First-principles data

At the optB88-vdW//rev-vdW-DF2 level, the reaction SiH3Cl* → SiH2Cl* + H* on Si/Ti-terminated C54-TiSi2(131) (axes a < b < c) (remark: the same calculation in rev-vdW-DF2 missed its lab check; it probably has a faster way to split) shows an activation barrier from the adsorbed reactant of 0.03 eV and an energy of the transition state relative to the gas-phase reactant of -1.48 eV. According to HSE06 on r2SCAN+rVV10 geometries, Sr4Zr3O10 in P21/c, #14 (remark: the Ruddlesden-Popper cell can't hold tilts that may lower it) has a calculated band gap of 5.36 eV. According to hybrid DFT (HSE06), O migration by the vacancy mechanism in zinc-blende ZnS in F-43m (path: the lowest for long-range travel, on S's site, paired with a vacancy of S, charge +2) (remark: not checked against measurements) has a lowest principal value of the saddle's elastic dipole less the ground state's orientation average (positive if it expands the crystal) of 4.8 eV, a middle principal value of the saddle's elastic dipole less the ground state's orientation average (positive if it expands the crystal) of 5.0 eV and a highest principal value of the saddle's elastic dipole less the ground state's orientation average (positive if it expands the crystal) of 10.5 eV. According to DD-PBE0 on HSE06 geometries, C on N's site next to interstitial H in wurtzite AlN in P63mc (charge -1, spin 1/2, about Cs symmetry, nucleus: Al with 3 N at 1.90 to 1.91 Å and 1 C at 1.91 Å, 2.31 Å from the atom with the most spin, mean of 2 alike) (remark: this charge is never the stable one) has a quadrupole coupling eQVzz/h of ²⁷Al of -8.06 MHz and a net spin on the atom (in its Voronoi cell) of 0.009 electrons. According to scalar-relativistic PBE0, the chromium–niobium neutral-atom pair in isolation (lowest electronic state found, relative to the separated-atom limit) (remark: not checked against measurements) has an interaction energy (0.6 Å apart) of 919.5 eV, an interaction energy (0.7 Å apart) of 525.2 eV, an interaction energy (0.8 Å apart) of 292.7 eV, an interaction energy (0.9 Å apart) of 166.0 eV, an interaction energy (1 Å apart) of 95.62 eV and an interaction energy (1.1 Å apart) of 55.02 eV. At the a collision-limit estimate on r2SCAN-D4//PBE0-D3(BJ) level, the gas-phase reaction TiCl3(NHtBu) → TiCl3 + NHtBu (remark: not checked against measurements) shows a log10 of an upper bound on the high-pressure rate constant in s⁻¹ (200 °C) of -17.1, a log10 of an upper bound on the high-pressure rate constant in s⁻¹ (300 °C) of -10.7 and a log10 of an upper bound on the high-pressure rate constant in s⁻¹ (400 °C) of -6.2. At the transition-state theory on rev-vdW-DF2//r2SCAN+rVV10 level, MoO2Cl2 adsorbed on a full inhibitor layer of butylphosphonic acid (bound by BuPO3H2 + H* → PC4H10O3* + H2; 5.1 per nm²), less one molecule per cell, on Si(100)-(2×1), with one H on each dimer atom (1.18 nm² cell) (remark: not checked against measurements; with estimated vibrations) shows a Arrhenius activation energy of molecular desorption (400 °C) of 0.59 eV, a log10 of the rate constant of molecular desorption in s⁻¹ (250 °C) of 11.7 and a log10 of the rate constant of molecular desorption in s⁻¹ (400 °C) of 13.0. According to RPBE-D3//r2SCAN+rVV10, HNEtMe adsorbed on amorphous HfO2 with 6.7 OH per nm² (coverage 0.84 per nm², intact) (remark: not checked against measurements; one small patch, and a learned potential made the glass) has an adsorption energy (negative if bound) of -1.25 eV. According to scalar-relativistic r2SCAN, the rhodium–cadmium neutral-atom pair in isolation (lowest electronic state found, interaction energy divided by the bare nuclear Coulomb repulsion) (remark: not checked against measurements) has a screening function (0.35 Å apart) of 0.0954, a screening function (0.4 Å apart) of 0.0748, a screening function (0.45 Å apart) of 0.0604, a screening function (0.5 Å apart) of 0.0497, a screening function (0.6 Å apart) of 0.0341 and a screening function (0.7 Å apart) of 0.0228. At the TASK level, a stack of SiO2 on Si(001) (model 3) (interface 2) (remark: one small model of the interface; the same calculation in HSE06 missed its lab check) shows a valence band offset (VBM of Si less that of amorphous SiO2) of 3.91 eV and a conduction band offset (CBM of amorphous SiO2 less that of Si) of 3.59 eV. At the transition-state theory on rev-vdW-DF2//r2SCAN+rVV10 level, the reaction [C4H4N]* + Hf(NMe2)4 → NMe2* + [C4H4N]Hf(NMe2)3* (Hf(NMe2)4 = tetrakis(dimethylamido)hafnium) at a full inhibitor layer of pyrrole (bound by pyrrole → C4H4N* + ½ H2; 4.0 per nm²) on bare Cu(111) surface (cell footprint 1.48 nm², gas pressure set to 10 Pa) (remark: not checked against measurements; a product has no bond to the surface, and might desorb; the product can fall back, so it assumes a further step that takes 1 s; with estimated vibrations) shows a log10 of the net rate per site in s⁻¹, ignoring competing reactions (150 °C) of -20.3, a log10 of the net rate per site in s⁻¹, ignoring competing reactions (250 °C) of -18.5 and a log10 of the net rate per site in s⁻¹, ignoring competing reactions (350 °C) of -18.5. According to rev-vdW-DF2, HCl adsorbed on the Mo(110) surface precovered with 8.0 × 10^14 N atoms/cm² (supercell area of 1.12 nm²) (remark: an adsorbed state may be short-lived) has a net Bader charge on the adsorbate of -0.01 e, a work function change on adsorption of 0.16 eV and a highest harmonic wavenumber of the adsorbate of 2376 cm-1.